Simulation summary

Q: What does PBEsol give for a (110) film of RuNiAl2 (about 10 Å thick, with cobalt in place of the outermost aluminum)?
A: The work function is 5.08 eV.